Calculated properties

Calculations on AgLa2Sc in P4mm with DFT (PBEsol) yield a formation enthalpy of -0.1 eV/atom.

With DFT (PBEsol), we obtain for MgCd4ZnO6 in Pm a formation enthalpy of -1.3 eV/atom.

Calculations on ordered InP0.625Sb0.375 in Pm with PET-OMAD-S (machine-learned potential) yield a formation enthalpy of -0.1 eV/atom.

With PET-OMAD-S (machine-learned potential), we obtain for C2Ta2TiV in Pm a formation enthalpy of -0.6 eV/atom.

Calculations on Br6TiY in R3 with DFT (r2SCAN) (remark: doubtful: it includes the strain energy of another functional's geometry) yield a formation enthalpy of -1.9 eV/atom.

With DFT (PBEsol), we obtain for SrSnO3 in Cmcm a formation enthalpy of -2.3 eV/atom.

Calculations on As4B2Ga3Sb in R3m with PBEsol+D3(BJ)-ATM yield a formation enthalpy of 0.1 eV/atom.

With PBEsol+D3(BJ), we obtain for AlPS2Se in C2/m (remark: doubtful: it includes the strain energy of another functional's geometry) a formation enthalpy of -0.5 eV/atom.

With DFT (r2SCAN), we obtain for As2Ga4InN2Sb in Cm a formation enthalpy of -0.2 eV/atom.

Calculations on ZnSc2Hf in P4/mmm with r2SCAN+SOC yield a formation enthalpy of -0.2 eV/atom.

Calculations on Cu2Ni3Sn2 in R-3m with MACE-MPA-0 (machine-learned potential) yield a formation enthalpy of -0.1 eV/atom.

Calculations on HfO4Sn in C2/m with rVV10 yield a formation enthalpy of -2.4 eV/atom.

Calculations on AuGa7 in Fm-3m with PET-OMat-S (machine-learned potential) yield a formation enthalpy of 0.0 eV/atom.

With DFT (r2SCAN), we obtain for ordered Ge0.5Sn0.5S in Amm2 (remark: doubtful: it includes the strain energy of another functional's geometry) a formation enthalpy of -0.3 eV/atom.

With r2SCAN-L, we obtain for Hf2Te6Ti in P-3m1 (remark: doubtful: it includes the strain energy of another functional's geometry) a formation enthalpy of -0.9 eV/atom.

Calculations on Cs4BeSb2 in R-3m with LAK (remark: doubtful: it includes the strain energy of another functional's geometry) yield a formation enthalpy of -0.5 eV/atom.

With DFT (LDA), we obtain for HgCd2Sn2Te5 in Imm2 a formation enthalpy of -0.2 eV/atom.

Calculations on Ag3PtTa2 in R-3m with AM05 (remark: doubtful: it includes the strain energy of another functional's geometry) yield a formation enthalpy of 0.4 eV/atom.

With PET-OMat-S (machine-learned potential), we obtain for AgCu3YZn2 in Fmm2 a formation enthalpy of -0.2 eV/atom.

Calculations on LaPdYZn in F-43m with SOGGA yield a formation enthalpy of -0.5 eV/atom.

With r2SCAN+rVV10, we obtain for AgLaMo2O8 in I-4 a formation enthalpy of -2.4 eV/atom.

Calculations on ordered Mg0.5Cd0.5Se in R3m with MACE-MPA-0 (machine-learned potential) yield a formation enthalpy of -0.9 eV/atom.

With MACE-MPA-0 (machine-learned potential), we obtain for Mn2FeIn in P4/mmm (remark: doubtful: it relaxed to a cell whose proportions differ from the given one's by over 8%) a formation enthalpy of 0.2 eV/atom.

Calculations on TaTi3C2N2 in I4/mmm with DFT (PBEsol) yield a formation enthalpy of -1.4 eV/atom.

Calculations on CHfZr2 in Cmmm with MACE-MPA-0 (machine-learned potential) yield a formation enthalpy of -0.4 eV/atom.

Calculations on ordered K0.5Li0.5F in R-3m with SevenNet-0 (machine-learned potential) yield a formation enthalpy of -2.6 eV/atom.

Calculations on AgAlS2SnTe2 in C2 with MACE-MPA-0+D3(BJ) (machine-learned potential) yield a formation enthalpy of -0.4 eV/atom.

With hybrid DFT (HSE06), we obtain for SnPbSeTe in P63mc (remark: doubtful: it includes the strain energy of another functional's geometry) a formation enthalpy of -0.3 eV/atom.

With hybrid DFT (HSE06), we obtain for CSn9 in R3m a formation enthalpy of 0.4 eV/atom.

Calculations on Rb2TeF4Br2 in I4/mmm with DFT (LDA) (remark: doubtful: it includes the strain energy of another functional's geometry) yield a formation enthalpy of -2.1 eV/atom.

Calculations on SnTiW2 in Ama2 with DFT (r2SCAN) yield a formation enthalpy of 0.0 eV/atom.

With optB88-vdW, we obtain for Cl4CsIRb4 in Imm2 (remark: doubtful: it includes the strain energy of another functional's geometry) a formation enthalpy of -2.1 eV/atom.